{"formula": "H-terminated Si0.5Ge0.5(100)-(2×1) (one H per dimer atom)", "case": "band of the Mo-Si stretch of Si bonded to two Ge, Mo and Si (mixed with the motion of the slab's own bonds; one mode per cell) at the reacting site after the step Si-H* + MoO2Cl2 → Si-MoO2Cl* + HCl, 1.2 nm² cell", "xc": "rev-vdW-DF2", "remark": "not checked against measurements; one random arrangement of the alloy; the product may have lower forms; less sure, as it couples to atoms that were held", "infrared intensity (per cell, field normal to the surface) [km/mol]": 0.5}